First-principles data

## Ba₄SnGeSeS₇ [P1, triclinic]
vdW-DF3-opt1 results
hole mass (harmonic mean over directions): 0.493 m_e

## BaTeSe₂ [P4mm, tetragonal], (001) plane strained biaxially by +1%
hybrid DFT (HSE06) results
remark: doubtful: the k-mesh, or the interpolation on it, may be too coarse
density of states within about 0.2 eV of the Fermi level: 0.165 states/eV per atom

## ZnTiN₂ (zinc titanium nitride) [I4̄2d, tetragonal]
DFT (r2SCAN) results
electron effective mass: 0.73 electron masses

## delafossite CuTaN2 [R-3m], on the lattice of NaTaN2
DFT (r2SCAN) results
hole mass (harmonic mean over directions): 0.940 m_e

## AuAsSe [Cm, monoclinic]
TM results
density of states within about 0.2 eV of the Fermi level: 0.307 states/eV per atom

## Y₂PtCu intermetallic [Fm3̄m, cubic]
PET-OMAD-S (machine-learned potential) results
bulk modulus: 99 GPa

## Föppl-structure LiO, [0001], [112̄0] shear strain component = +3%
DFT (PBEsol) results
static dielectric constant: 9.5

## TaZr₂ intermetallic [Cmmm, orthorhombic], lattice parameters set to TaNb₂ values
v2-sregTM results
density of states within about 0.2 eV of the Fermi level: 1.503 states/eV per atom

## β-TaNO [P2₁/c, monoclinic]
DFT (r2SCAN) results
shortest distance from Ta to another atom: 2.012 Å

## TiMn₂Ga intermetallic [Fm3̄m, cubic], lattice parameters set to WMn₂Ga values
DFT (r2SCAN) results
remark: doubtful; without LO-TO splitting
highest zone-center phonon: 248 cm⁻¹

## Ga₂Se₅ (gallium selenide) [I4/m, tetragonal]
SCAN+rVV10 results
volume: 24.5 Å³ per atom

## Ga₈NP₇ [P4̄m2, tetragonal]
hybrid DFT (HSE06) results
calculated band gap: 1.44 eV

## Ca₂ZrTiN₄ (calcium zirconium titanium nitride) [P4mm, tetragonal]
DFT (PBEsol) results
hole mass (harmonic mean over directions): 0.484 m_e
elastic constant C11: 150.4 GPa
elastic constant C12: 153.5 GPa
elastic constant C13: 89.67 GPa
elastic constant C33: 202.4 GPa

## Ag₂Ni₃In intermetallic [R3̄m, rhombohedral], lattice parameters set to Mg₂Ni₃In values
DFT (r2SCAN) results
mean distance to the nearest neighbour: 2.644 Å
mean distance from the Ag site to its 16 nearest neighbours: 2.985 Å

## AgPbTeF [P4/nmm, tetragonal], at p = 1.5 GPa
r²SCANh results
calculated smallest direct gap: 2.239 eV

## MgSiN₂ [R3m, rhombohedral], lattice parameters set to MgGeN₂ values
rev-vdW-DF2 results
calculated band gap: 1.19 eV
lab value: unstrained MgSiN2 (Pna21): band gap 5.6 eV (X-ray emission and absorption)